First-principles data

## HgCdMgTe₃ (space group #44)
r²SCAN0 results
calculated direct band gap: 2.183 eV

## Al₂GaInN₄ (space group #12), 2.5 GPa
LDA results
calculated direct band gap: 2.013 eV

## Zn₃MgSTe₃ (space group #38)
LAK results
calculated direct band gap: 1.190 eV

## Ca₂Sr₂Rb₃CsAs₄ (space group #42), 1 GPa
LMBJ results
calculated direct band gap: 2.457 eV

## MoWO₆ (space group #160)
revPBE0 results
calculated direct band gap: 4.391 eV
G_VRH: 19.89 GPa
isotropic Young's modulus in the Voigt–Reuss–Hill (VRH) scheme: 56.56 GPa
C11: 188.7 GPa
C12: 100.4 GPa
C13: 79.29 GPa

## Ga₄InP₄Sb (space group #160), shear strain of +4.5% between the [11-20] and [1-100] directions
HSE06 results
calculated direct band gap: 0.377 eV
energy difference ΔE with respect to the unstrained lattice: 7.211 meV/atom
tangential stress: 2.240 GPa

## ZnLaPO (space group #166), -4.5% strain applied along the [11-20] axis
HSE06 results
calculated direct band gap: 1.885 eV
energy difference ΔE with respect to the unstrained lattice: 18.54 meV/atom
uniaxial stress σ (positive in tension): -7.155 GPa
measured: unstrained ZnLaPO (P4/nmm): band gap 1.5 eV (approximate)

## PbTiSr₂O₆ (space group #225), fixed Ba₂TiPbO₆ cell
mBEEF results
calculated direct band gap: 1.712 eV

## CH4 (space group I-43m), at 1.5 GPa
r²SCAN+D3(BJ) results
calculated direct band gap: 8.776 eV

## Al₅As₂Bi₃ (space group #160), fixed Al₅As₂Sb₃ cell
GW (G0W0@HSE06) results
calculated direct band gap: 0.885 eV

## ZrCdAg₂Te₄ (space group #121)
r²SCAN results
calculated direct band gap: 1.073 eV

## ScTaO4 (space group I-4m2), -1.5% uniaxial strain along [001]
DD-RSH-CAM results
calculated direct band gap: 5.481 eV

## Na2MgSnSe4 (space group I-4), at 1 GPa
HSE06 results
calculated direct band gap: 2.645 eV

## AsNO (space group #24), fixed PNO cell
HSE06 results
calculated direct band gap: 5.011 eV

## MgBaC₂O₆ (space group #148)
HSE06 results
calculated direct band gap: 6.414 eV
hole effective mass mh* harmonically averaged over directions: 2.401 mₑ
G_VRH: 32.88 GPa
isotropic Young's modulus in the Voigt–Reuss–Hill (VRH) scheme: 86.28 GPa
C11: 186.7 GPa
C12: 66.63 GPa

## Mg₄SeTe₃ (space group #160), fixed Mg₄STe₃ cell
DD-r²SCANH+SOC results
calculated direct band gap: 3.404 eV